Sn2NbBa3O9 (P-3m1) / HSE06 / lowest optical phonon frequency at Γ (imaginary shown as negative) -76.87 cm-1
Al4GaN2P3 (I-4m2), biaxially strained by -0.8% in the (001) plane / PET-OMat-S (machine-learned potential) (remark: without LO-TO splitting) / highest optical phonon frequency at Γ 584 cm-1
C2GeSi7 (R3m) / PBEsol / mean density of states in a window of roughly ±0.2 eV centred on EF 0.166 states/eV per atom
Cu2Cd2Ca3As4 (P-3m1), biaxially strained by -1.5% in the (11-20) plane / PBEsol (remark: without LO-TO splitting) / highest optical phonon frequency at Γ 245 cm-1